| formula | symmetry | functional | remark | enthalpy of formation [eV/atom] |
|---|---|---|---|---|
| LaZnSi | Imma | vdW-DF2 | doubtful: it includes the strain energy of another functional's geometry | -0.46 |
| Sc3VP4 | P3m1 | HSE06 | - | -1.36 |
| HfZrMo$_2$ | Fm-3m | SevenNet-0 (machine-learned potential) | - | -0.17 |
| BaSe3 | P4/mbm | rev-vdW-DF2 | - | -1.06 |